At the PBE+D3(BJ) level, MoPtS4 in P-3m1, #164 shows a density of states within about 0.4 eV of the Fermi level of 0.352 states/eV per atom. According to DFT-PBEsol, TiMoN2 in P3m1, #156 has a density of states within about 0.4 eV of the Fermi level of 0.401 states/eV per atom. At the DFT-PBE level, Ta3Mo2VC6 in Pm (-4.5% biaxial strain in the (100) plane, other dimensions held) shows a density of states within about 0.4 eV of the Fermi level of 0.412 states/eV per atom, an energy relative to the unstrained cell of 119.1 meV/atom and a mean in-plane stress, positive in tension of -43.05 GPa. At the DFT-r2SCAN level, Ta4RuS8 in P-3m1 shows a density of states within about 0.4 eV of the Fermi level of 0.453 states/eV per atom. At the DFT-PBEsol level, WMo3Si8 in C2/m, #12 ((001) in-plane biaxial strain of -1.6%) shows a density of states within about 0.4 eV of the Fermi level of 0.114 states/eV per atom, an energy relative to the unstrained cell of 11.67 meV/atom and a mean in-plane stress, positive in tension of -8.905 GPa. According to WC, HfWO4 in Pc, #7 has a density of states within about 0.4 eV of the Fermi level of 0.338 states/eV per atom. At the DFT-PBE level, wolframite-type FeWO4 (alternating spin-up and spin-down (001) planes) (remark: doubtful) shows a density of states within about 0.4 eV of the Fermi level of 0.543 states/eV per atom and an energy relative to the ferromagnetic start of 72.31 meV per Fe atom. At the DFT-r2SCAN level, MgCo6Ge6 in P6/mmm, #191 (+3.6% strain applied along the [11-20] axis) shows a density of states within about 0.4 eV of the Fermi level of 0.472 states/eV per atom, an energy relative to the unstrained cell of 12.43 meV/atom and a uniaxial stress, positive in tension of 8.570 GPa. According to WC, Zr5Bi3Sb in P6_3/mcm, #193 has a density of states within about 0.4 eV of the Fermi level of 0.654 states/eV per atom. According to DFT-r2SCAN, TiAl2N3 in Pmmn, #59 has a density of states within about 0.4 eV of the Fermi level of 0.165 states/eV per atom. According to DFT (LDA), TiNbN2 in P2/m, #10 has a density of states within about 0.4 eV of the Fermi level of 0.414 states/eV per atom. According to r2SCAN+rVV10, AlB2As3 in P3m1, #156 ((0001) biaxial strain, ε∥ = +1.6%, ε⊥ = 0) has a density of states within about 0.4 eV of the Fermi level of 0.199 states/eV per atom, an energy relative to the unstrained cell of 8.438 meV/atom and a mean in-plane stress, positive in tension of 4.719 GPa. Experiment gives MnHg (Pm-3m) an ordered moment of 3.7 μB (powder, for Mn, neutron diffraction). At the AM05+SOC level, B2 MnHg shows a density of states within about 0.4 eV of the Fermi level of 0.607 states/eV per atom and a largest spin moment on one atom of 3.798 μB. At the DFT-PBEsol level, Fe2PtNi9 in P4/mmm, #123 ((001) biaxial strain, ε∥ = +3%, ε⊥ = 0) shows a density of states within about 0.4 eV of the Fermi level of 1.081 states/eV per atom, a spin polarisation near the Fermi level of -56.74 %, a largest spin moment on one atom of 2.910 μB, an energy relative to the unstrained cell of 27.06 meV/atom and a mean in-plane stress, positive in tension of 12.77 GPa. According to DFT-PBE, Fe7Al2Ga2 in P-6m2, #187 has a density of states within about 0.4 eV of the Fermi level of 0.878 states/eV per atom, a spin polarisation near the Fermi level of -39.64 % and a largest spin moment on one atom of 2.344 μB. At the DFT-r2SCAN level, HfTi2Ta3N6 in Pmm2, #25 (+1.5% uniaxial deformation along [001], cell otherwise fixed) shows a density of states within about 0.4 eV of the Fermi level of 0.386 states/eV per atom, an energy relative to the unstrained cell of 3.624 meV/atom and a uniaxial stress, positive in tension of 6.782 GPa. At the DFT-PBE level, Ge3Si5C4 in Pm (+0.8% biaxial strain in the (100) plane) shows a density of states within about 0.4 eV of the Fermi level of 0.178 states/eV per atom and a mean in-plane stress, positive in tension of 1.262 GPa. At the DFT-PBE level, PdNi2Si3 in P4mm, #99 (+2% strain applied along the [100] axis) shows a density of states within about 0.4 eV of the Fermi level of 0.275 states/eV per atom. According to DFT-PBEsol, Ti8Al4CN3 in P-3m1, #164 ((0001) in-plane biaxial strain of -1%) has a density of states within about 0.4 eV of the Fermi level of 0.436 states/eV per atom, an energy relative to the unstrained cell of 2.703 meV/atom and a mean in-plane stress, positive in tension of -3.481 GPa. At the WC level, La4B2N5 in C2/m (-1.6% uniaxial strain along [100]) shows a density of states within about 0.4 eV of the Fermi level of 0.143 states/eV per atom. At the DFT (LDA) level, Hf2Ta3NbC6 in Pm, #6 ((001) in-plane biaxial strain of -3%) shows a density of states within about 0.4 eV of the Fermi level of 0.290 states/eV per atom. At the PBE+D3(BJ) level, W2Nb2Se7Te in Pm (+3% biaxial strain in the (001) plane, other dimensions held) shows a density of states within about 0.4 eV of the Fermi level of 0.463 states/eV per atom, an energy relative to the unstrained cell of 21.89 meV/atom and a mean in-plane stress, positive in tension of 5.320 GPa. According to PBE+D3(BJ), TiMo2ReS8 in P3m1, #156 (remark: doubtful) has a density of states within about 0.4 eV of the Fermi level of 0.305 states/eV per atom and a spin polarisation near the Fermi level of 11.27 %. At the DFT-r2SCAN level, Nb2ZrN3 in P2/m (on the lattice of Hf2ZrN3) shows a density of states within about 0.4 eV of the Fermi level of 0.437 states/eV per atom. At the DFT-PBEsol level, Co2AgPd in P2/m, #10 (alternating spin-up and spin-down (001) planes) shows a density of states within about 0.4 eV of the Fermi level of 1.725 states/eV per atom, a largest spin moment on one atom of 1.606 μB and an energy relative to the ferromagnetic start of 215.7 meV per Co atom. At the DFT-PBEsol level, Mo5B6 in Cmmm, #65 (fixed Ta5B6 cell) shows a density of states within about 0.4 eV of the Fermi level of 0.472 states/eV per atom. At the optB88-vdW level, Sn2Si5C2Ge5 in R3m, #160 shows a density of states within about 0.4 eV of the Fermi level of 0.097 states/eV per atom. At the DFT-PBEsol level, RuCuAl4 in P4/nmm, #129 ((001) in-plane biaxial strain of -2%) shows a density of states within about 0.4 eV of the Fermi level of 0.427 states/eV per atom. According to DFT-PBE, TaNbC2 in C2/m, #12 (atomic ordering with R-3m symmetry) has a density of states within about 0.4 eV of the Fermi level of 0.335 states/eV per atom and an energy relative to the Cm order of 0.126 meV/atom. According to DFT-PBE, ScMnSi in P-62m, #189 (NSP calculation) (remark: doubtful) has a density of states within about 0.4 eV of the Fermi level of 1.122 states/eV per atom. At the DFT-r2SCAN level, Co2Ni2SiGe in Pm shows a density of states within about 0.4 eV of the Fermi level of 0.501 states/eV per atom, a spin polarisation near the Fermi level of -28.20 % and a largest spin moment on one atom of 1.319 μB. According to DFT-PBE, Ru2PtNi9 in P4/mmm, #123 has a density of states within about 0.4 eV of the Fermi level of 1.552 states/eV per atom, a spin polarisation near the Fermi level of -26.66 % and a largest spin moment on one atom of 1.137 μB.